At the r2SCAN level, Sr3Pd2Au2Ge4 in Immm shows a states at the Fermi level of 0.53 per eV per atom.
According to r2SCAN, CCoLa2Pt in P4/mmm, tetragonal has a states at the Fermi level of 0.45 per eV per atom.
According to r2SCAN, MnZn5 in Cm, monoclinic has a states at the Fermi level of 0.36 per eV per atom.
At the r2SCAN level, Nb6Ta3W in P21/m, monoclinic shows a states at the Fermi level of 1.17 per eV per atom.